Computed values

ordered In₀.₇₅Al₀.₂₅As in P4̄3m, As-site S (S_As), ordered structure, atoms exchanged with the bulk elements by HSE (remark: not checked against measurements) → defect formation energy at mid-gap -0.74 eV, lowest-formation-energy charge state at midgap 1 e, E_f(q = +1, EF = E_VBM) -1.26 eV
ZnInGaO₄ (indium gallium zinc oxide) in R3m, Zn-site Bi (Bi_Zn), Δμi = 0 for all elements, relative to the elemental phases by rev-vdW-DF2 with HSE06 band edges (remark: not checked against measurements) → defect formation energy at mid-gap 1.03 eV, lowest-formation-energy charge state at midgap 1 e
Dy2O3 in Ia-3, B on O's site, with the pure elements as reservoirs by r2SCAN with HSE06 band edges (remark: the guest's 4f shell is frozen; not checked against measurements) → defect formation energy at mid-gap 5.73 eV, lowest-formation-energy charge state at midgap 3 e
hexagonal boron nitride, Ru at an interstitial site (Ruᵢ), Δμi = 0 for all elements, relative to the elemental phases by HSE (remark: a lower state may be missing; a hybrid suits this metal reservoir poorly; not checked against measurements) → defect formation energy at mid-gap 4.49 eV, lowest-formation-energy charge state at midgap 1 e, E_f(q = +2, EF = E_VBM) 0.15 eV, E_f(q = +1, EF = E_VBM) 1.73 eV, E_f(q = 0, EF = E_VBM) 4.53 eV, E_f(q = -1, EF = E_VBM) 9.26 eV
ordered In₀.₁₂₅Al₀.₈₇₅N in Cm, N-site Br (Br_N), chemically ordered alloy, 2a site, 4 Al neighbors, mean bond length 1.94 Å, elemental reservoirs by HSE (remark: a lower state may be missing; not checked against measurements) → defect formation energy at mid-gap 2.99 eV, lowest-formation-energy charge state at midgap 2 e, E_f(q = +2, EF = E_VBM) -1.56 eV
diamond cubic silicon in Fd3̄m, substitutional Cd (Cd_Si), Δμi = 0 for all elements, relative to the elemental phases by HSE (remark: not checked against measurements) → defect formation energy at mid-gap 2.83 eV, lowest-formation-energy charge state at midgap -1 e, E_f(q = +1, EF = E_VBM) 2.70 eV, E_f(q = 0, EF = E_VBM) 2.90 eV, E_f(q = -1, EF = E_VBM) 3.40 eV, E_f(q = -2, EF = E_VBM) 4.35 eV
cubic boron arsenide, As-site Ge (Ge_As), Δμi = 0 for all elements, relative to the elemental phases by HSE (remark: not checked against measurements) → defect formation energy at mid-gap 0.71 eV, lowest-formation-energy charge state at midgap -1 e, E_f(q = 0, EF = E_VBM) 1.39 eV, E_f(q = -1, EF = E_VBM) 1.62 eV
ferroelectric LiNbO3 in R3c, interstitial Al, with the pure elements as reservoirs by rev-vdW-DF2 with HSE06 band edges (remark: a lower state may be missing; the guest may have taken a host atom's site; not checked against measurements) → defect formation energy at mid-gap -5.31 eV, lowest-formation-energy charge state at midgap 3 e